DFT results

- BaF$_{2}$(111) deposited on RuAl(111): r²SCAN+rVV10 (remark: this method missed its lab check) zero-frequency relative permittivity of the film in the normal direction 7.40
- Zr$_{3}$GeO$_{8}$(001) deposited on WSi$_{2}$(001): r²SCAN+rVV10 (remark: this method missed its lab check) zero-frequency relative permittivity of the film in the normal direction 15.7
- CaZrO$_{3}$(010) deposited on NiSi$_{2}$(110): r²SCAN+rVV10 (remark: it rests on a soft mode; this method missed its lab check) zero-frequency relative permittivity of the film in the normal direction 47.3
- R-3c Ga2O3(0001) on Fm-3m Cu(111): r²SCAN+rVV10 (remark: this method missed its lab check) zero-frequency relative permittivity of the film in the normal direction 17.8
- CaZrO$_{3}$(001) deposited on Ta(110): r²SCAN+rVV10 (remark: this method missed its lab check) zero-frequency relative permittivity of the film in the normal direction 28.6
- LaOBr(001) deposited on Ni(110): r²SCAN+rVV10 (remark: this method missed its lab check) zero-frequency relative permittivity of the film in the normal direction 11.1
- ScAlN$_{2}$(100) deposited on Au(111): r²SCAN+rVV10 (remark: carriers leaked into the film; this method missed its lab check) zero-frequency relative permittivity of the film in the normal direction 10.5
- tetragonal HfO$_{2}$(001) (distorted by relaxation) deposited on bcc W(100): r²SCAN+rVV10 (remark: this method missed its lab check) zero-frequency relative permittivity of the film in the normal direction 18.3
- Cm ScAl3N4(010) on P63/mmc Ti(10-11), which rearranged: r²SCAN+rVV10 (remark: this method missed its lab check) zero-frequency relative permittivity of the film in the normal direction 9.16
- orthorhombic SrZrO$_{3}$(001) deposited on 1L WSe$_{2}$: r²SCAN+rVV10 (remark: it rests on a soft mode; this method missed its lab check) zero-frequency relative permittivity of the film in the normal direction 31.2
- monoclinic HfZrO$_{4}$(102) deposited on Ti(0001), which rearranged: r²SCAN+rVV10 (remark: this method missed its lab check) zero-frequency relative permittivity of the film in the normal direction 21.4
- P21/c La2SiO5(100) on Im-3m Fe(110): r²SCAN+rVV10 (remark: this method missed its lab check) zero-frequency relative permittivity of the film in the normal direction 13.4
- ferroelectric orthorhombic ZrO$_{2}$(110) deposited on NiAl(110): r²SCAN+rVV10 (remark: this method missed its lab check) zero-frequency relative permittivity of the film in the normal direction 24.3
- Fd-3m C(100) on Fm-3m Rh(100): r²SCAN+rVV10 (remark: this method missed its lab check) zero-frequency relative permittivity of the film in the normal direction 5.88
- SrF$_{2}$(111) deposited on NiAl(111): r²SCAN+rVV10 (remark: this method missed its lab check) zero-frequency relative permittivity of the film in the normal direction 6.38
- YOF(01-12) deposited on Au(111): r²SCAN+rVV10 (remark: this method missed its lab check) zero-frequency relative permittivity of the film in the normal direction 12.0